{"formula": "GaAs (F-43m) with Pb on 6.25% of the Ga sites (1.4×10²¹ cm⁻³)", "case": "periodic array of neutral dopants, at the undoped r2SCAN lattice, no spin-orbit coupling", "xc": "HSE06 on r2SCAN geometries", "remark": "not checked against measurements; its carriers are neither clearly free nor bound", "calculated average position of the spin-majority impurity-derived gap band with respect to the valence band top [eV]": 1.21, "calculated lowest energy of the dopant-induced majority-spin band in the gap, referenced to the top of the valence band [eV]": 0.62, "calculated in-gap impurity band (IB) upper edge for majority spin (VBM = 0) [eV]": 1.31, "degree of filling of the spin-majority impurity band in the forbidden gap [%]": 99, "Pb character of the majority-spin in-gap impurity band [%]": 28, "projection of the spin-up (majority) in-gap impurity band onto the atoms adjacent to Pb [%]": 45}
{"formula": "InGaZnO4:V (R3m, 11.1% substitution on the Zn site, [V] = 1.4×10²¹ cm⁻³)", "case": "crystal with Ga and Zn in separate layers, periodic array of neutral dopants, at the undoped r2SCAN lattice, no spin-orbit coupling", "xc": "LAK on r2SCAN geometries", "remark": "not checked against measurements", "calculated average position of the spin-majority impurity-derived gap band with respect to the valence band top [eV]": 1.93, "calculated lowest energy of the dopant-induced majority-spin band in the gap, referenced to the top of the valence band [eV]": 1.92, "calculated in-gap impurity band (IB) upper edge for majority spin (VBM = 0) [eV]": 1.94, "degree of filling of the spin-majority impurity band in the forbidden gap [%]": 100, "V character of the majority-spin in-gap impurity band [%]": 83, "projection of the spin-up (majority) in-gap impurity band onto the atoms adjacent to V [%]": 10}
{"formula": "heavily vanadium-doped 3C-SiC (F-43m, doping concentration 3.0×10²¹ cm⁻³, 6.25% Si-site substitution)", "case": "periodic array of neutral dopants, at the undoped r2SCAN lattice, site symmetry -42m, no spin-orbit coupling", "xc": "LAK on r2SCAN geometries", "remark": "not checked against measurements; another form is close in energy, and other methods may prefer it", "calculated average position of the spin-majority impurity-derived gap band with respect to the valence band top [eV]": 1.38, "calculated lowest energy of the dopant-induced majority-spin band in the gap, referenced to the top of the valence band [eV]": 1.28, "calculated in-gap impurity band (IB) upper edge for majority spin (VBM = 0) [eV]": 1.47, "degree of filling of the spin-majority impurity band in the forbidden gap [%]": 100, "V character of the majority-spin in-gap impurity band [%]": 82, "projection of the spin-up (majority) in-gap impurity band onto the atoms adjacent to V [%]": 4}
{"formula": "AlSb (F-43m) with 6.25% of the Al atoms replaced by Sn (1.1×10²¹ cm⁻³)", "case": "periodic array of neutral dopants, at the undoped r2SCAN+rVV10 lattice, no spin-orbit coupling", "xc": "TASK on r2SCAN geometries", "remark": "not checked against measurements", "calculated average position of the spin-majority impurity-derived gap band with respect to the valence band top [eV]": 1.61, "calculated lowest energy of the dopant-induced majority-spin band in the gap, referenced to the top of the valence band [eV]": 1.25, "calculated in-gap impurity band (IB) upper edge for majority spin (VBM = 0) [eV]": 1.73, "degree of filling of the spin-majority impurity band in the forbidden gap [%]": 90, "Sn character of the majority-spin in-gap impurity band [%]": 21, "projection of the spin-up (majority) in-gap impurity band onto the atoms adjacent to Sn [%]": 54}
{"formula": "GaN (P63mc) with Pb on 1.39% of the Ga sites (6.1×10²⁰ cm⁻³)", "case": "periodic array of neutral dopants, at the undoped r2SCAN lattice, no spin-orbit coupling", "xc": "LAK on r2SCAN geometries", "remark": "not checked against measurements", "calculated average position of the spin-majority impurity-derived gap band with respect to the valence band top [eV]": 2.00, "calculated lowest energy of the dopant-induced majority-spin band in the gap, referenced to the top of the valence band [eV]": 1.83, "calculated in-gap impurity band (IB) upper edge for majority spin (VBM = 0) [eV]": 2.04, "degree of filling of the spin-majority impurity band in the forbidden gap [%]": 100, "Pb character of the majority-spin in-gap impurity band [%]": 31, "projection of the spin-up (majority) in-gap impurity band onto the atoms adjacent to Pb [%]": 52}
{"formula": "ZnO (P63mc) with V on 1.39% of the Zn sites (5.9×10²⁰ cm⁻³)", "case": "periodic array of neutral dopants, at the undoped r2SCAN lattice, no spin-orbit coupling", "xc": "TASK on r2SCAN geometries", "remark": "not checked against measurements", "calculated average position of the spin-majority impurity-derived gap band with respect to the valence band top [eV]": 1.47, "calculated lowest energy of the dopant-induced majority-spin band in the gap, referenced to the top of the valence band [eV]": 1.47, "calculated in-gap impurity band (IB) upper edge for majority spin (VBM = 0) [eV]": 1.48, "degree of filling of the spin-majority impurity band in the forbidden gap [%]": 100, "V character of the majority-spin in-gap impurity band [%]": 81, "projection of the spin-up (majority) in-gap impurity band onto the atoms adjacent to V [%]": 12}